Calculated properties

Formula & System & Functional & Remark & Result \\
\hline
the reaction HCOOH* → COOH* + H* on Ru(10-15) precovered with 1.2 dmbd per nm² & 1.69 nm² cell, dmbd: 2,3-dimethylbutadiene & RPBE//rev-vdW-DF2 & any barrier to entering the layer is left out & apparent activation energy relative to the gas-phase reactant -0.10 eV \\
NH$_{2}$/H-terminated AlN(10-10) (one NH$_{2}$ on each top-layer Al, one H on each top-layer N) & surface N atom (bonded to 3 H and Al; donating 2 H bonds to F, donating an H bond to N; 0.1 Å above the adsorbate-free surface's top heavy atom) beside intact adsorbed WF6, coverage 1.08 per nm² & r2SCAN+rVV10 & at best metastable, as a reacted form is lower; a bond of the surface opens & smallest bonded N–H distance 1.02 Å; longest N–H bond 1.05 Å; N-Al bond distance 1.92 Å; min. donated HB length (H···F) 1.89 Å; donated H-bond length (H···N) 1.82 Å \\
the gas-phase ligand exchange Hf(N(CH3)2)4 + AlI3 → Hf(N(CH3)2)3I + Al(N(CH3)2)I2 & - & PW6B95-D3(BJ)//ωB97X-D3(BJ) & not checked against measurements & H(products) − H(reactants) at 298 K -71.0 kJ mol⁻¹ \\
gaseous Ga(allyl)Me & name: (allyl)(methyl)gallium & G0W0@ωB97X-D3(BJ)//ωB97X-D3(BJ) & not checked against measurements & E$_{B}$ of occupied level 1 (numbered from the HOMO, degenerate levels grouped) 7.0 eV; E$_{B}$ of occupied level 2 (numbered from the HOMO, degenerate levels grouped) 8.6 eV; E$_{B}$ of occupied level 3 (numbered from the HOMO, degenerate levels grouped) 9.0 eV; E$_{B}$ of occupied level 4 (numbered from the HOMO, degenerate levels grouped) 10.6 eV; E$_{B}$ of occupied level 5 (numbered from the HOMO, degenerate levels grouped) 10.9 eV; E$_{B}$ of occupied level 6 (numbered from the HOMO, degenerate levels grouped) 12.5 eV \\